Mg2Pd2Zn3 in C2/m
functional: r2SCAN
incompressibility: 81 GPa